amorphous multicomponent oxide with In, Ga and Zn cations in a mole ratio of 2:1:2, O atom (bonded to 2 In and 2 Zn; 3.25 Å from the defect) at an O vacancy (charge +2; the missing O was bonded to 1 Ga and 3 Zn; nearest metals Ga at 1.8 Å, Zn at 2.0 Å, Zn at 2.2 Å, Zn at 2.7 Å and In at 3.6 Å)
functional: r²SCAN
remark: such values missed their lab check; a learned potential made the glass
¹⁷O quadrupolar coupling constant C_Q: -2.21 MHz
electric-field-gradient (EFG) asymmetry η: 0.77

InGaZnO₄ (amorphous, quench rate = 3 K/ps), O atom (bonded to 1 In, 1 Ga and 2 Zn; 2.76 Å from the defect) at an O vacancy (charge +2; the missing O was bonded to 1 In, 1 Ga and 2 Zn; nearest metals Zn at 2.1 Å, Zn at 2.3 Å, In at 2.5 Å, Zn at 3.0 Å and Ga at 3.1 Å)
functional: r²SCAN
remark: such values missed their lab check; a learned potential made the glass; includes a lasting rearrangement of the glass
¹⁷O quadrupolar coupling constant C_Q: -2.26 MHz
electric-field-gradient (EFG) asymmetry η: 0.70